r²SCAN predicts that Ge: germanium with 1 O, 2 P and 1 H added, and 2 Ge removed, in charge state +1, structure 7ab383 has an energy from the start of -0.38 eV.
r²SCAN gives CsMgH3 (No. 166) a formation energy of -0.34 eV/atom.
r²SCAN predicts that CaPdH (No. 123) has a magnetic moment of 0.00 μB/atom.
r²SCAN+D4 predicts that YSF (No. 186) has a theoretical least direct gap of 3.58 eV.
r²SCAN+rVV10 gives the (110) surface of CaPtBe (I41md) a surface energy of 1.25 J/m2.
r²SCAN gives Sc3TaN4 (Pm-3m) a mean surface energy of the equilibrium shape of 1.48 J/m², a flatness of the equilibrium shape of 1, an elongation of the equilibrium shape of 1 and a formation energy of a 5 nm particle of -1.824 eV per atom.
VASP (PBEsol with hybrid band edges) predicts that InP doped to 10^18.5 cm⁻³ with zinc and grown at 480 °C with the anion chemical potential a fraction 0.8 of the way from the anion-poor to the anion-rich limit has a log10 of the holes per cm³ of 17.20, a log10 of the compensating charge per cm³ of 18.08 and a supersaturation of 0.308 eV.
VASP (PBEsol) gives aluminum-doped 4H-SiC with a doping concentration of 10^17.2 cm⁻³, grown at 1200 °C, an anion share of 1 and a hydrogen pressure of 10^−1 bar (remark: hydrogen from H2 or its compound with the anion, whichever gives it the lower chemical potential; an upper limit) a log10 of the compensating charge per cm³ of 12.
HSE06 trap levels in a multiphonon trap-assisted tunnelling and Tsu-Esaki device model predicts that threefold F beside Y in HfO2, 2 nm on 1.17 nm of SiO2 has a log10 of the gate leakage in A/cm² of -2.41.
r²SCAN+rVV10 gives SrZnO2 (No. 62) a magnetic moment of 0.00 μB/atom.
Our DFT code (LDA) gives Zr3Si5 on Si, 1/3 Al in plane 1, doped to 3 × 10²⁰ cm⁻³ a work of separation of 2.79 J/m², a Fermi level's depth in the slab's own bands of 0.00 eV, a log10 of the n-type contact resistivity of -9.38 Ω cm² and a log10 of the p-type contact resistivity of -8.63 Ω cm².
band alignment in G0W0 (on r²SCAN's bands) predicts that InSbO4 (100) (No. 65) has an ionisation energy by G0W0 of 9.10 eV and an electron affinity by G0W0 at the most stable face of 6.10 eV.